{"compound": "Hf3P2S3", "space_group": "P2/m", "method": "r2SCAN+rVV10", "net spin moment [Bohr magnetons per atom]": 0.00}
{"compound": "rhombohedral InLiGeAs", "space_group": "R-3m", "method": "r2SCAN+rVV10", "E_f [eV atom⁻¹]": -0.40}
{"compound": "tetragonal Tc2WO6", "space_group": "P42/mnm", "method": "r2SCAN+U", "density [g/cm^3]": 7.79, "energy above the convex hull of competing phases [meV atom⁻¹]": 22}
{"compound": "triclinic CuK4Sb3", "space_group": "P-1", "method": "r²SCAN", "cell volume per atom [Å^3/atom]": 36.7}
{"compound": "triclinic FeSi3P5", "space_group": "P1", "method": "r2SCAN+rVV10", "maximum on-site magnetic moment [μ_B]": 0.63, "spontaneous magnetization [T]": 0.07, "abs(P(E_F)) [%]": 33, "magnetic energy difference ΔE = E_other − E_FM (lowest-energy other order) [meV per magnetic atom]": 7}
{"compound": "rhombohedral RuTi2Si", "space_group": "R-3m", "method": "r²SCAN", "net spin moment [Bohr magnetons per atom]": 0.00}
{"compound": "monoclinic Ca3O2Br2", "space_group": "C2/m", "method": "r²SCAN", "net spin moment [Bohr magnetons per atom]": 0.00}
{"compound": "Cs3RbPb2Sn2", "space_group": "C2", "system": "start: r²SCAN", "method": "GW (G0W0 from r2SCAN)", "computed band gap [eV]": 1.53}
{"compound": "cubic PbCsBSe3", "space_group": "P213", "method": "r2SCAN+rVV10", "E_f [eV atom⁻¹]": -0.74}
{"compound": "orthorhombic Ag3Sc2Ge3", "space_group": "Amm2", "method": "r²SCAN", "density [g/cm^3]": 7.20, "energy above the convex hull of competing phases [meV atom⁻¹]": 70, "atomisation energy per atom [eV atom⁻¹]": 3.92, "DOS at E_F [per eV per atom]": 0.42}
{"compound": "wurtzite manganese(II) oxide(0001)", "space_group": "P63mc", "method": "r²SCAN", "remark": "may be polar", "surface energy γ [J m-2]": 1.32}
{"compound": "tetragonal Ni4CaSi4(1 3 0)", "space_group": "I4/m", "system": "non-spin-polarized", "method": "r²SCAN", "surface energy γ [J m-2]": 1.27}
{"compound": "CoSi", "space_group": "P21/c", "system": "(104) surface, no spin", "method": "r²SCAN", "surface energy γ [J m-2]": 2.18}
{"compound": "tetragonal Mn2Y2O5", "space_group": "P-4m2", "method": "r2SCAN+U", "cell volume per atom [Å^3/atom]": 14.0}
{"compound": "CrIr2", "space_group": "Cmcm", "method": "r²SCAN", "E_f [eV atom⁻¹]": -0.24}
{"compound": "orthorhombic Pd2NiF6", "space_group": "Pbca", "method": "r2SCAN+U+rVV10", "net spin moment [Bohr magnetons per atom]": 0.00}
{"compound": "NiPdO3", "space_group": "Cmmm", "method": "r²SCAN", "maximum on-site magnetic moment [μ_B]": 0.62, "spontaneous magnetization [T]": 0.04, "abs(P(E_F)) [%]": 57}
{"compound": "hexagonal CuCaAs", "space_group": "P63/mmc", "method": "r²SCAN", "cell volume per atom [Å^3/atom]": 19.8}
{"compound": "triclinic AlCoCu4Na2Cs4F24", "space_group": "P1", "method": "r2SCAN+U", "net spin moment [Bohr magnetons per atom]": 0.11}
{"compound": "tetragonal NiY2BC2", "space_group": "P4/nmm", "method": "r²SCAN", "rigidity modulus [GPa]": 79, "Young modulus [GPa]": 200}
{"compound": "cubic GaMn4V3", "space_group": "Im-3m", "system": "double counting: fixed, kelvin: 600", "method": "PBEsol+DMFT at 600 K with a fixed double counting, paramagnetic", "DMFT gap in the paramagnetic phase [eV]": 0.0, "mass enhancement m*/m from DFT+DMFT": 1.70, "Sommerfeld constant per formula unit calculated within DMFT [mJ/(mol K²)]": 45.5, "largest long-time local moment (z component, paramagnetic DMFT) [μ_B]": 0.60, "largest instantaneous local magnetic moment along one axis from DMFT [μ_B]": 2.04}
{"compound": "monoclinic ScFeSb2O6", "space_group": "P21/c", "method": "r2SCAN+U+rVV10", "maximum on-site magnetic moment [μ_B]": 3.92, "spontaneous magnetization [T]": 0.00, "magnetic energy difference ΔE = E_other − E_FM (lowest-energy other order) [meV per magnetic atom]": -12}
{"compound": "hexagonal Mo3In2N6", "space_group": "P63/mcm", "method": "r²SCAN", "E_f [eV atom⁻¹]": -0.33}
{"compound": "tetragonal Fe2YGeSi", "space_group": "I4mm", "system": "double counting: fixed, bands: r2scan, kelvin: 600", "method": "r2SCAN+DMFT at 600 K with a fixed double counting, paramagnetic", "DMFT gap in the paramagnetic phase [eV]": 0.0, "largest long-time local moment (z component, paramagnetic DMFT) [μ_B]": 1.23, "largest instantaneous local magnetic moment along one axis from DMFT [μ_B]": 2.07}